compound & space group & system & theory & remark & result \\
\hline
Ru(PF3)2 adsorbed on Ru/Si-terminated CsCl-type RuSi(110) & - & - & rev-vdW-DF2 & - & total net Bader charge summed over the adsorbate atoms -0.69 e; work function change upon adsorption at one adsorbate per 0.97 nm² 0.57 eV; wavenumber of the stiffest harmonic adsorbate mode 846 cm^-1 \\
Al(EtCp)I2 adsorbed on Al/Ir-terminated IrAl(110) & - & - & r²SCAN+rVV10//rev-vdW-DF2 & the same calculation in rev-vdW-DF2 missed its lab check on binding energies & ΔG$_{ads}$ (harmonic approximation, 200 °C, 10 Pa) -2.59 eV; ΔG$_{ads}$ (harmonic approximation, 300 °C, 10 Pa) -2.27 eV; ΔG$_{ads}$ (harmonic approximation, 400 °C, 10 Pa) -1.95 eV \\
iodine loss from adsorbed SiCl$_2$I$_2$ (SiCl$_2$I$_2$* → SiCl$_2$I* + I*) on the Si/Ti-terminated C54-TiSi$_2$(131) slab with bulk axes a < b < c & - & - & optB88-vdW//rev-vdW-DF2 & the same calculation in rev-vdW-DF2 missed its lab check; it probably has a faster way to split & apparent activation energy relative to the gas-phase reactant -2.64 eV \\
Pt(111) (clean surface) & - & C atom (in C3H9Si; bonded to 3 H and Si; one of 3 alike) of the adsorbed product of the step SiMe3(NMe2) → SiMe3* + NMe2*, coverage 0.94 per nm² & PBEsol ΔSCF on r²SCAN+rVV10 geometries & its lab check passed, but had no case like this; the program warned about the relaxation's electronic state; the product may have lower forms & C 1s binding energy (referenced to the Fermi level, calibrated to one measured line) 283.13 eV \\
Si & Fd-3m & V on Si's site at the 30° Shockley partial, Burgers vector 1/6⟨112⟩, line along ⟨110⟩, glide plane (111), core structure: glide set, with its core atoms paired along the line, one defect per 15.4 Å of line & r2SCAN meta-GGA & this method missed its lab check; for the charge and state that HSE06 prefers & defect–dislocation binding energy at E$_F$ = E$_V$ + 0.14 eV, positive for attraction 0.87 eV; defect–dislocation binding energy at E$_F$ = E$_V$ + 0.73 eV, positive for attraction 0.47 eV \\
titanium aluminide & P4/mmm & 1/6[11$\bar{2}$](111) slip, under 3% compressive strain along the plane's normal, counting the work against that constant stress & r2SCAN meta-GGA & - & length of the slip vector, b 1.647 Å \\
unmodified molybdenum (110) & - & ordered monolayer of the thiol C6H5F9S (R-SH → RS* + ½ H2, R = 1H,1H,2H,2H-perfluorohexyl), 3.58 molecules per nm², 1 per cell & rev-vdW-DF2 & this kind of calculation missed its lab check & monolayer height, measured from the uncoated surface's highest atom to the molecules' highest atom with H omitted 10.0 Å \\
bare GaN(10-10) & - & etch step CF4(g) → CF3 (on 1 Ga and 1 N) + F (on 1 Ga) (CF4 breaking its C-F bond), 0.99 nm² cell & transition-state theory on r²SCAN+rVV10 & not checked against measurements & log10 of the reaction rate per free site in s⁻¹ from the gas phase at 1 Torr and 25 °C -21.2; log10 of the reaction rate per free site in s⁻¹ from the gas phase at 1 Torr and 250 °C -11.1; log10 of the reaction rate per free site in s⁻¹ from the gas phase at 1 Torr and 600 °C -5.4; log10 of the forward rate constant (s⁻¹) at 25 °C, starting from the adsorbed reactant -15.9; log10 of the forward rate constant (s⁻¹) at 250 °C, starting from the adsorbed reactant -3.9; log10 of the forward rate constant (s⁻¹) at 600 °C, starting from the adsorbed reactant 2.5 \\
zincblende indium phosphide & - & P$_\text{i}$, charge +2, spin 1/2, about C3v symmetry, nucleus: In with 4 P at 2.53 to 2.75 Å, 5.04 Å from the atom with the most spin, mean of 3 alike & HSE06 hybrid DFT & this charge is never the stable one & net unpaired spin inside the atomic Voronoi polyhedron 0.007 electrons; site-projected net spin of s character (PAW sphere) 0.001 electrons; p-projected spin magnetization within the atom's PAW sphere 0.003 electrons; d contribution to the site's PAW-sphere spin magnetisation 0.001 electrons \\
am-Ga$_2$O$_3$ & - & 12 non-hydroxyl O atoms (those within 4 Å of the defect) at interstitial H (charge +1; as a hydroxyl; nearest metals Ga at 2.3 Å, Ga at 2.6 Å, Ga at 2.7 Å, Ga at 2.8 Å and Ga at 2.9 Å) & r2SCAN meta-GGA & not checked against measurements; a learned potential made the glass; includes a lasting rearrangement of the glass; without the cell's charged background, about 0.2 eV higher per unit of positive charge & initial-state contribution to the mean oxygen 1s binding-energy shift from the same atoms in the absence of the defect 0.12 eV \\
amorphous InGaZnO4 of low density (5.53 g/cm³) & - & H atom (of a hydroxyl; nearest O at 0.968 and 2.86 Å; its O has Ga at 1.93 Å (which has 4 O), Zn at 2.03 Å (5 O)) at interstitial H (charge -1; as a hydroxyl; nearest metals Ga at 2.4 Å, Zn at 2.5 Å, In at 3.1 Å, Ga at 3.4 Å and Zn at 3.6 Å) & HSE06 on r²SCAN geometries & such values missed their lab check, which had only other elements; a learned potential made the glass; metals trap two of the electrons, and in HSE06 such forms are almost never as stable as charge +1; includes a lasting rearrangement of the glass & NQCC C_Q for ²H 0.297 MHz; EFG asymmetry parameter η 0.04 \\
a-SiO$_2$ with an OH site density of 4.1 sites/nm² & - & tricarbonyl(trimethylenemethane)ruthenium adsorbed on a full inhibitor layer of methanesulfonic acid (bound by MeSO3H + OH* → CH3SO3* + H2O; 3.4 per nm²), 1.45 nm² cell, gas at 10 Pa & transition-state theory on HSE06-D3(BJ)//r²SCAN+rVV10 & not checked against measurements; one patch of a glass that a learned potential made; the slab has a lower form; with estimated vibrations & lg θ$_{eq}$ for molecular adsorption at 250 °C, with no reactions considered -7.9 \\
aqueous-phase hydrolysis of the Si-Ge linkage by water in the SiH(GeH$_3$)(OH)-GeH$_3$ cluster representing SiGe & - & 3 further explicit waters, in pure water, direct path with no adduct & PBE0-D3(BJ)/SMD//B3LYP-D4 & this method missed its lab check; the change with temperature is unreliable; ωB97M-V's barriers for Ge and SiGe are far above those from measured etch rates & decadic logarithm of the Eyring–Polanyi rate per bond in s⁻¹ at 80 °C in neat water -0.6; decadic logarithm of the Eyring–Polanyi rate per bond in s⁻¹ at 160 °C in neat water 0.3 \\
reaction HfCl* → Hf* + Cl* on Si-terminated HfSi(210) (axes b < c < a) & - & - & RPBE//rev-vdW-DF2 & - & forward activation barrier from the adsorbed reactant 1.25 eV \\
copper & Fm$\bar{3}$m & freestanding (100) thin film (t = 0.72 nm), 4 atomic layers, with 7.8 F atoms/nm² adsorbed in an ordered layer on the top face & PBEsol on rescaled r²SCAN geometries & - & N(E$_F$) per atom of the conductor 0.286 states/(eV atom) \\
polar orthorhombic (space group No. 29) HfO$_2$ co-substituted with Gd (3.12% of cation sites) and Sc (3.12% of cation sites) plus compensating O-site vacancies (1.56% of O sites) & - & stress-free, one quasi-random Hf30GdScO63 cell, uniform polarization reversal with the polar and spacer layers swapping roles & r²SCAN+rVV10 & not checked against measurements; another path to the same state is lower & ΔE$_{sw}$ (switching barrier) 99.4 meV per formula unit \\
AlMe2Cl adsorbed on fluorinated α-Al2O3(0001), with 5.1 terminal F and 5.1 bridging F per nm² & - & coverage 0.73 per nm², intact & r²SCAN+rVV10 & - & shortest Cl(adsorbate)-Al(surface) bond length 2.21 Å; shortest Al(adsorbate)-F(surface) bond length 1.82 Å; largest-magnitude change in Al-Cl bond length on adsorption (signed) 0.331 Å; largest-magnitude change in Al-C bond length on adsorption (signed) -0.012 Å \\
V_O at the 180° domain wall parallel to (010) in the polar orthorhombic Pca2₁ phase of HfO$_2$ & - & with the tetragonal pattern kept and the polar layers in register, at -1% biaxial strain across the polar axis, charge +2, defect at (0.25, 0.75, 0.25) of the non-polar parent's cell, 3-fold O site, one defect per 53 Å² of wall, wall moving with oxygen staying in its cation tetrahedron & r²SCAN+rVV10 & not checked against measurements & ΔE‡ for motion of the undefected domain wall, same area of wall 0.213 eV \\
titanium-doped ZrO$_2$ in the polar Pca2_1 phase, Ti on 6.25% of cation sites & - & (111) film at -1% biaxial strain, one quasi-random Zr30Ti2O64 cell & r²SCAN+rVV10 & not checked against measurements & direction-averaged clamped-strain static permittivity 26.2; film k value (static, out-of-plane, fixed strain) 26.8; mean electronic dielectric constant 5.18; long-axis (a) static dielectric constant, strain-clamped 22.3; static dielectric tensor component ε$_{22}$ at constant strain 28.0; static dielectric constant along the polar c axis at fixed strain 28.2 \\
amorphous In-Ga-Zn-O (In:Ga:Zn = 1:3:6) & - & Ga atom (bonded to 5 O; 2.79 Å from the defect) at interstitial H (charge -1; as a hydroxyl; nearest metals Zn at 2.5 Å, Zn at 2.6 Å, Zn at 2.7 Å, Ga at 2.8 Å and Ga at 2.8 Å) & r2SCAN meta-GGA & such values missed their lab check; a learned potential made the glass; metals trap two of the electrons, and in HSE06 such forms are almost never as stable as charge +1 & NQCC C_Q for Ga-71 -13.2 MHz; EFG asymmetry parameter η 0.22 \\
the gas-phase dissociation GeHMeCl2⁻ → GeHMeCl⁻ + Cl & - & - & ωB97M-V//ωB97X-D3(BJ) & not checked against measurements & E$_{diss}$ at 0 K 2.83 eV \\
aqueous-phase reaction of OH⁻ and N(CH$_3$)$_4$⁺ with the silicon cluster model SiH(SiH$_3$)$_2$-SiH$_3$ that breaks the Si–Si bond & - & 3 further explicit waters, etchant at 1 mol/L, its parts already together, associative path & PBE0-D3(BJ)/SMD//B3LYP-D4 & this method missed its lab check; the change with temperature is unreliable & log10 k (Eyring, per bond, k in s⁻¹, 80 °C, 1 M preassociated etchant) 2.5 \\
(001)-oriented ferroelectric Hf$_{0.5}$Zr$_{0.5}$O$_2$ film (Pca2_1) sandwiched between short-circuited TaN(001) electrodes & - & 8 cation planes thick, ordered alloy, rock-salt TaN strained to fit the film, abrupt single-domain model, polarization counted from cubic fluorite & r²SCAN+rVV10 & not checked against measurements & minimum in-plane principal strain applied to the electrode to match the film (positive for tension) 2.6 %; algebraically larger principal strain of the electrode made commensurate with the film (compression negative) 6.9 % \\
gaseous ZrCl4(C2H4) & - & - & PBE0-D3(BJ) & - & d$_{min}$(Zr-Cl), central atom to ligand 2.318 Å; longest Zr-Cl bond length, centre to ligand 2.336 Å; r(Zr-C) between the central atom and the ligand 3.103 Å; q$_{IAO}$ of the central Zr 1.26 e; q$_{Bader}$(Zr), central atom 2.38 e \\